Calculated properties

compound & space group & system & method & result \\
\hline
(110)-oriented Y$_2$PdGe surface & #11 & 10.0 Å thick & MGGAC & average DOS within approximately ±0.2 eV of the Fermi level 0.692 states/eV per atom \\
YZrB4 & P6/mmm & - & SG4 & average DOS within approximately ±0.2 eV of the Fermi level 0.240 states/eV per atom \\
(010)-oriented PdNiGe$_2$ surface & #11 & 7.0 Å thick & r2SCAN & average DOS within approximately ±0.2 eV of the Fermi level 0.422 states/eV per atom \\
Co$_2$PtNi$_4$ & #44 & - & PBEsol & average DOS within approximately ±0.2 eV of the Fermi level 1.161 states/eV per atom; spin polarization near E$_F$ -70.31 %; VRH shear modulus G 112.7 GPa; Hill-averaged Young's modulus 291.9 GPa; largest local spin magnetic moment μ$_{spin}$ 1.791 Bohr magnetons; Poisson's ratio (Hill) 0.295 \\
(010)-oriented Ti$_3$C$_2$N surface & #71 & 10.6 Å thick & LDA & average DOS within approximately ±0.2 eV of the Fermi level 0.215 states/eV per atom \\
(101)-oriented Ca$_4$PtAu surface & #123 & 4.0 Å thick & HSE06 & average DOS within approximately ±0.2 eV of the Fermi level 0.631 states/eV per atom \\
Y$_5$RuAg$_4$ & - & thin (101)-oriented layer, ~10 Å thick, indexed on the ordered crystal's axes, outermost Ag replaced by Zn & r2SCAN & average DOS within approximately ±0.2 eV of the Fermi level 0.715 states/eV per atom \\
(100)-oriented Ag$_7$Cu$_2$ surface & #12 & 13.0 Å thick & LDA & average DOS within approximately ±0.2 eV of the Fermi level 0.296 states/eV per atom \\
SrCa$_2$Mg$_2$Ga$_2$ & #166 & - & r2SCAN & average DOS within approximately ±0.2 eV of the Fermi level 0.353 states/eV per atom \\
(11$\bar{2}$0)-oriented CaVB$_4$ surface & #191 & 4.5 Å thick & r2SCAN & average DOS within approximately ±0.2 eV of the Fermi level 0.401 states/eV per atom \\
CaNi$_2$Ga$_2$ & #139 & - & r2SCAN & average DOS within approximately ±0.2 eV of the Fermi level 0.578 states/eV per atom \\
(10$\bar{1}$0)-oriented Mg$_3$RhPt$_2$ surface & #164 & 11.4 Å thick & optPBE-vdW & average DOS within approximately ±0.2 eV of the Fermi level 0.396 states/eV per atom \\